[RPBE ΔSCF on r2SCAN+rVV10 geometries] Ir(111)-(2×2)-O (θ = 1/4, fcc sites), surface Ir atom (bonded to O and 9 Ir, and to Ge of the adsorbate; 1.1 Å below the adsorbate-free surface's top heavy atom; one of 2 alike) beside reacted GeH4 (split into GeH2 (on Ir) and 2 × H (on Ir)), 0.98 nm⁻² coverage (remark: its lab check passed, but had no case like this; other products may be lower): Ir 4f7/2 binding energy (referenced to the Fermi level, calibrated to one measured line) = 60.79 eV, Ir 4f7/2 chemical shift referenced to the substrate's own Ir 4f7/2 line = -0.02 eV